(110) face of bare molybdenum, ordered monolayer of the amine C18H39N (R-NH2 → RNH2*, R = octadecyl), areal density 3.58 nm⁻², 1-molecule supercell | rev-vdW-DF2 (remark: this kind of calculation missed its lab check; such tilts were far too large) | inclination of the molecular tails to the surface normal: 52 deg
Si-I, (Vac_Si–Sb_Si) defect complex, in the lowest-energy configuration along its migration path | PBEsol (remark: a rival form or path lies close; the same calculation in r2SCAN missed its lab check) | relaxation volume in charge state -1 with the Fermi level at the valence band maximum: -12.6 Å^3 | ΔV_rel (q = -1, EF = EC): -9.6 Å^3
bare amorphous Al2O3, C atom (in CH3; bonded to 3 H, and to Al of the surface) of reacted AlMe3 (split into C2H6Al (on Al and O) and CH3 (on Al)), coverage 0.90 per nm² | r2SCAN ΔSCF on r2SCAN+rVV10 geometries (remark: its lab check passed, but had no case like this; one small patch, and a learned potential made the glass; other products may be lower) | C 1s core-level binding energy (CLBE, from the surface's pre-adsorption vacuum level, aligned to one measured peak): 288.78 eV
CHF3 on fluorinated β-phase Ga2O3(010) with terminal and bridging F densities of 2.9 and 8.7 nm⁻², not dissociated, surface concentration 0.73E14 cm-2 | r2SCAN+rVV10 (remark: the surface is metastable, as it has a lower form) | shortest F-Ga bond length between adsorbate and surface: 2.30 Å | largest change in C-F bond length on adsorption: 0.066 Å | largest change in C-H bond length on adsorption: -0.003 Å
Li vacancy on Li-terminated L12 Al3Li(100), surface atoms displaced to the lowest-energy structure found in the as-cut cell | PBEsol + transition-state theory with r2SCAN vibrations (remark: the same calculation in r2SCAN missed its lab check on pure metals' adatoms; its lowest form is Al vacancy plus Al on Li's site; this form of the face wouldn't be stable in equilibrium) | log10 of the defect diffusion coefficient in cm²/s at 300 °C: -6.3 | log10(δD_s / cm³ s⁻¹) at 100 °C, stoichiometric crystal: -19.9 | log10(δD_s / cm³ s⁻¹) at 300 °C, stoichiometric crystal: -16.3 | log10(δD_s / cm³ s⁻¹) at 400 °C, stoichiometric crystal: -15.3
(101) surface of α-cristobalite SiO2 with a single-silanol density of 4.9 nm⁻², etch step (*O)2TiF2 + HF(g) → (*O)TiF3 + *OH (HF breaking the Ti-O back bond; once the site has reacted with 1 HF; Ti in place of the reacting Si atom; the site also has a dative bond to *OH), cell area 1.63 nm² | transition-state theory on r2SCAN+rVV10 (remark: this method missed its lab check on barriers) | common logarithm of the rate in s⁻¹ per empty site for crossing the barrier from the gas at 1 Torr and 250 °C: 4.6 | common logarithm of the rate in s⁻¹ per empty site for crossing the barrier from the gas at 1 Torr and 600 °C: 3.7 | log10 of the rate constant in s⁻¹ for reaction from the adsorbed state at 25 °C: 5.1 | log10 of the rate constant in s⁻¹ for reaction from the adsorbed state at 250 °C: 8.3 | log10 of the rate constant in s⁻¹ for reaction from the adsorbed state at 600 °C: 10.0
B2 ScIr [#221] | r2SCAN + Boltzmann transport with electron-phonon scattering (remark: this method missed its lab check on Hall coefficients for a constant mean free path; may not be converged) | ordinary low-field Hall coefficient RH at 295 K (negative for electrons): 0.731 ×10⁻¹⁰ m³/C | Hall mobility limited by electron-phonon scattering at T = 295 K: 23 cm2/V·s
amorphous In-Ga-Zn oxide (In:Ga:Zn = 1:4:1), Ga atom (neighbours O at 1.86, 1.92, 1.95, 1.99 and 2.02 Å; nearest metal Ga at 2.83 Å; 2.03 Å from the defect) at an O vacancy (charge +1; the missing O was bonded to 3 Ga; nearest metals Ga at 1.7 Å, Ga at 2.0 Å, Ga at 2.1 Å, Ga at 2.8 Å and Ga at 3.4 Å) | r²SCAN (remark: a learned potential made the glass; this form is never the stable one in HSE06) | integrated s spin density within the atom's PAW sphere: 0.004 electrons | spin-up minus spin-down p occupancy of the atom's PAW sphere: 0.007 electrons | d-projected spin population within the atomic PAW sphere: 0.006 electrons
NiAl (CsCl prototype) with Ni replaced by Al at the asymmetric Σ27 (1 -4 1)//(-11 -4 5) 35.4° grain boundary, antisites at 7.66 at./nm² in the lowest-energy distribution found | PBEsol (remark: not checked against measurements; may depend on the cell's size) | average ΔE_seg per antisite with respect to substitution in bulk NiAl (negative values favor segregation): -1.18 eV
amorphous indium-gallium oxide (1:1 In:Ga), O atom (bonded to 3 Ga; 2.16 Å from the defect) at interstitial H (charge +1; as a hydroxyl; nearest metals In at 2.7 Å, In at 2.7 Å, In at 2.9 Å, Ga at 2.9 Å and In at 3.0 Å) | HSE06 on r2SCAN geometries (remark: such values missed their lab check; a learned potential made the glass) | oxygen-17 quadrupolar coupling C_Q: 4.32 MHz
gaseous SiMe2, name: dimethylsilicon | ωB97M-V//ωB97X-D3(BJ) | electron affinity E(optimized neutral) − E(optimized anion): 0.32 eV
the gas-phase reaction GeMe3(dmp) → GeMe3 + dmp, dmp: 3-dimethylaminopropyl | ωB97M-V//PBE0-D3(BJ) (remark: not checked against measurements) | DH_298 (bond dissociation enthalpy): 324.9 kJ mol⁻¹ | ΔrG (298 K, 1 bar): 265 kJ mol⁻¹ | ΔrG (500 K, 1 bar): 221 kJ mol⁻¹ | ΔrG (700 K, 1 bar): 178 kJ mol⁻¹